Simulation summary

- Al(CH3)ClF adsorbed on Al-terminated D023-ZrAl3(110): rev-vdW-DF2 Al-Cl bond length within the adsorbate 2.40 Å, Al-F bond length within the adsorbate 1.87 Å